Simulation summary

formula & symmetry & case & method & remark & result \\
\hline
hexagonal La2O3(0001) dosed from the pristine state to 3.3 adsorbed HF per nm² & - & removal of one surface atom as H2O(g), 1.20 nm² supercell & RPBE//r²SCAN+rVV10 & not checked against measurements; a rebuilt layer, which a real surface needn't reach; an upper bound & removal energy (at the easiest site found, with any ligands taken from the surface) 1.85 eV \\
amorphous Ga-Zn oxide (Ga:Zn = 1:5) & - & Ga atom (bonded to 4 O; 3.88 Å from the defect) at interstitial H (charge -1; as a hydroxyl; nearest metals Zn at 2.5 Å, Zn at 2.5 Å, Zn at 3.3 Å, Zn at 3.4 Å and Zn at 3.6 Å) & LAK on r²SCAN geometries & such values missed their lab check; a learned potential made the glass; it may ionize in a larger cell; metals trap two of the electrons, and in HSE06 such forms are almost never as stable as charge +1; the sign means little, as η is near 1 & quadrupole coupling C_Q of ⁷¹Ga -12.5 MHz \\
monoclinic ZrO2 & - & Co on the Zr site, charge +1, spin 2, about C1 symmetry, nucleus: O with 1 Co at 1.94 Å and 3 Zr at 2.23 to 2.35 Å, 1.94 Å from the atom with the most spin & DD-PBE0 on HSE06 geometries & a lower, rearranged state exists; the ground state is unsure & isotropic ¹⁷O hyperfine coupling a -3.67 MHz; axial ¹⁷O hyperfine coupling b (A∥ = a + 2b) 1.50 MHz; quadrupole coupling eQVzz/h of ¹⁷O -4.68 MHz; net spin on the atom (in its Voronoi cell) 0.033 electrons \\
rutile (TiO2) & - & Ga on the Ti site neighboring H at an interstitial site, charge 0, C1 symmetry, local vibrational mode: the 2nd highest of 2, a bend or wag of H across its bond to O & RPBE at r²SCAN's lattice & the perfect host has unstable modes in r2SCAN & harmonic wavenumber 1037 cm-1 \\
a regular Al-O bond near the interface of amorphous Al2O3 on β-Ga2O3(-201) & - & 1.1 Å into the amorphous Al2O3 from interface 2, total charge 0, reaction: Al-O + H2 → Al-H + H-O & HISS & one path at one site in one model; not checked against measurements & energy of the initial state relative to the neutral site alone and H2 in the gas 0.40 eV; energy of the transition state relative to the neutral site alone and H2 in the gas 1.60 eV; energy of the final state relative to the neutral site alone and H2 in the gas 1.50 eV \\
diffusion of the interstitial O along the coincidence interface of tetragonal MoSi2(110) with TiN(001) & - & 6:12 coincidence cell, rotation angle 1.7°, TiN strained by 2.7% and -3.8% & RPBE & the same calculation in r2SCAN missed its lab check; an idealized interface & segregation energy from the same defect in bulk MoSi2 (negative if bound) -3.12 eV \\
amorphous In2O3 (a-In2O3) & - & In atom (bonded to 6 O; 2.58 Å from the defect) at interstitial H (charge -1; as a hydroxyl; nearest metals In at 2.5 Å, In at 2.6 Å, In at 2.7 Å, In at 2.8 Å and In at 2.9 Å) & LAK on r²SCAN geometries & such values missed their lab check, which had only other elements; a learned potential made the glass; it may ionize in a larger cell; metals trap two of the electrons, and in HSE06 such forms are almost never as stable as charge +1; includes a lasting rearrangement of the glass & quadrupole coupling C_Q of ¹¹⁵In 285 MHz \\
clean Rh(111) surface & - & W atom (bonded to 6 Cl, and to Rh of the surface) of intact adsorbed WCl6, adsorbed at a surface density of 1.01 × 10¹⁴ per cm² & RPBE ΔSCF on r²SCAN+rVV10 geometries & not checked against measurements; at best metastable, as a reacted form is lower; less sure for a transition metal in a compound & core-level W 4f7/2 binding-energy shift (relative to W bonded to 6 Cl in gaseous WCl6, after adding the adsorbate-free surface's work function) -5.24 eV \\
Al(CH3CH(CH2)CH3)3 adsorbed on Al/Ru-terminated RuAl(110) & - & - & rev-vdW-DF2 & - & shortest bond from adsorbate Al to surface Ru 2.56 Å; shortest bond from adsorbate Al to surface Al 2.68 Å; shortest bond from adsorbate C to surface Ru 2.29 Å; shortest bond from adsorbate H to surface Ru 1.97 Å; longest Al-C bond length within the adsorbate 2.27 Å; Al-H bond length within the adsorbate 1.98 Å \\
reaction of Sn(CH3)F3 with HF to form SnF4 and CH4 in the gas phase & - & - & PBE0-D3(BJ)//ωB97X-D3(BJ) & - & reaction enthalpy at 298 K -11.7 kJ/mol \\
monoclinic HfO2 & P21/c & Sn on Hf's site next to interstitial Li, net spin 0 μB at charge +1 and 1 μB at charge 0 & HISS & one charge is never the lowest (negative U); the host also self-traps holes; such values missed their lab check & emission width at 0 K (hole capture at charge 0) 0.62 eV \\
ZB GaAs & - & Cu on the Ga site neighboring Si on the As site, global-minimum configuration found for each charge state & DD-r²SCAN & the pair may not be bound & relaxation volume (charge -2, Fermi level at the valence band top) -4.9 Å³; relaxation volume (charge -2, Fermi level at the conduction band bottom) -41.4 Å³; slope of the formation energy with tensile biaxial strain in the (001) plane (charge -2, Fermi level at the valence band top) 26 meV/%; slope of the formation energy with tensile strain under uniaxial stress along [110] (charge -2, Fermi level at the valence band top, minimum over orientations) -11 meV/%; slope of the formation energy with tensile strain under uniaxial stress along [110] (charge -2, Fermi level at the valence band top, maximum over orientations) 36 meV/% \\
amorphous Ga-Zn oxide (Ga:Zn = 2:1) & - & Ga atom (bonded to 4 O; 3.25 Å from the defect) (the higher in coupling of 2 such) at an O vacancy holding two H (charge 0; as two H on metals; the missing O was bonded to 2 Ga and 1 Zn; nearest metals Ga at 2.0 Å, Zn at 2.0 Å, Ga at 2.3 Å, Ga at 3.2 Å and Ga at 3.2 Å) & DFT (r2SCAN) & such values missed their lab check; a learned potential made the glass & quadrupole coupling C_Q of ⁷¹Ga 24.3 MHz; field-gradient asymmetry η 0.59 \\
short-circuited Ni(001)/PbZr0.5Ti0.5O3(001)/Ni(001) capacitor with a tetragonal P4mm film & - & 16 cation planes thick, ending in (Zr,Ti)O2 below and PbO above, ordered alloy, fcc Ni strained to fit the film, single domain & RPBE on r²SCAN+rVV10 geometries & not checked against measurements; an interface reacted; carriers spilled into the film in r2SCAN+rVV10, so barriers and fields reflect a pinned band edge, not the interface; such voltages were far off in lab checks, mostly with the wrong sign & built-in voltage (top electron barrier minus bottom, at zero displacement field) 0.44 V \\
initially bare CoSi2(111), ending in a Si-Co-Si trilayer, after adsorbing 8.2 I per nm² & - & reaction HI(g) → I(surface) + 1/2 H2(g), 1.10 nm² cell & rev-vdW-DF2//r²SCAN+rVV10 & not checked against measurements & mean reaction energy (from zero up to this coverage) -1.19 eV \\
Ru(acac)2(CO)2(ads) → Ru(CH3C(O)CHC(CH2)O)(acac)(CO)2(ads) + H(ads) on O-precovered Ru(10-15) (5.9 O/nm²) & - & 1.69 nm² cell, acac: acetylacetonate & rev-vdW-DF2 & this method missed its lab check on clean surfaces' barriers; the layer rearranges into a higher form than its reference, and a lower one may exist; the search may have missed a lower arrangement of the layer & activation barrier from the adsorbed reactant 1.03 eV; energy of the transition state relative to the gas-phase reactant -0.96 eV \\